formula & symmetry & theory & E$_f$ [eV/atom] \\
\hline
Ba$_2$Ta$_5$O$_9$ & No. 123 & r2SCAN & -2.83 \\